DFT results

orthorhombic Hf4N6Sc (Cmcm) / r²SCAN / incompressibility 230 GPa
cubic BPd3Yb (Pm-3m), (1 0 0) surface / r²SCAN+rVV10 / γ_surf 1.48 J/m²
monoclinic O6Sc3Zr (P21/m) / r²SCAN+rVV10 / cell volume per atom 11.0 Å3/atom
hexagonal C2SbTi3 (P63/mmc) / r²SCAN / crystallographic density Dx 6.04 g/cm^3 / E_compound − E_competing phases -9 meV per atom / cohesive energy per atom 6.15 eV atom⁻¹ / density of states at the Fermi energy 0.40 per eV per atom
monoclinic Nb2Te (C2/m) / r²SCAN+D4 / incompressibility 48 GPa
CGaNb2 MAX phase (P63/mmc), face: (0 0 1), rich: C / r²SCAN / (001) surface energy γ for the lowest-energy termination at the carbon-rich limit 1.80 J/m² / Φ of the (001) surface (lowest-energy termination, C-rich limit) 4.39 eV
monoclinic Li4O8Zr3 (P2/c) / r²SCAN+rVV10 / cell volume per atom 10.7 Å3/atom
cubic AuSbSr2 (Fm-3m) / r²SCAN+rVV10 / incompressibility 43 GPa
rhombohedral O15Rh5Sr6 (R32) / r²SCAN / formation energy -1.99 eV atom⁻¹
tetragonal HfIr2Mn (P4/mmm) / r²SCAN / crystallographic density Dx 16.45 g/cm^3 / E_compound − E_competing phases -75 meV per atom / cohesive energy per atom 6.80 eV atom⁻¹ / density of states at the Fermi energy 0.29 per eV per atom
FeCo14Ge (P4/mmm), neutral Fe vacancy / r²SCAN / M_tot(with vacancy) − M_tot(pristine) -2.12 Bohr magnetons
Ti15GeS32 (R-3m) / r²SCANh / formation energy -1.43 eV atom⁻¹